Computed values

## In6Al (space group #12), (100) face, 11.7 Å thick film
rev-vdW-DF2 results
work function Φ: 4.1 eV

## LuTaO4 (space group #13), substitutional Hf impurity at the Ta site, substitution level 1/4
MACE-MPA-0 (machine-learned potential) results
substitution energy E_sub: 0.0 eV

## CSi3 (space group #160), substitutional As impurity at the C site, substitution level 1/7
GGA-PBEsol results
remark: doubtful
average DOS within approximately ±0.4 eV of the Fermi level: 0.208 states/eV per atom

## SiSe2 (space group #122), (110) face, 8.0 Å thick film
AM05 results
computed E_gap: 1.9 eV
experimental value: bulk SiSe2 (phase not stated): band gap 2.4 eV